Calculated properties

- B4Al4P6SbAs [No. 44]: DFT-PBE (remark: doubtful: it includes the strain energy of another functional's geometry) enthalpy of mixing ΔH_mix from the Amm2 end members B2Al2P3As and B2Al2P3Sb 3.171 meV atom⁻¹